compound	case	functional	remark	mean bond length of F bound to 1 cation (at the polarization's negative face) [Å]	mean Bader charge of F bound to 1 cation (at the polarization's negative face) [e]	average metal–oxygen bond distance for O bonded to 3 cations at the negatively poled surface [Å]	mean atoms-in-molecules (AIM) charge per O atom bonded to 3 cations at the negative (P−) polar face [e]	mean bond length ⟨d⟩ between OH and its 1 cation neighbour on the face with negative bound charge [Å]	mean Bader charge on OH bonded to 1 cation at the negative polar face [e]
unsupported 8-cation-layer (101) slab cleaved from ferroelectric o-HfO2 (Pca21)	top and bottom surfaces each with 1 adsorbed HF per 36 Å² cell, polar direction c	r2SCAN+rVV10	not checked against measurements	1.92	-0.70	2.09	-1.30	1.92	-0.60